Calculated properties

amorphous InGaZnO4 (cooled at 270 K/ps), In atom (bonded to 5 O; 2.64 Å from the defect) at an O vacancy holding one H (charge +1; as H on metal; the missing O was bonded to 2 In and 2 Zn; nearest metals Zn at 1.8 Å, Zn at 1.8 Å, In at 2.6 Å, In at 2.7 Å and Ga at 2.8 Å) by LAK on r2SCAN geometries (remark: such values missed their lab check, which had only other elements; a learned potential made the glass) -> ¹¹⁵In nuclear quadrupole coupling constant (C_Q) 293 MHz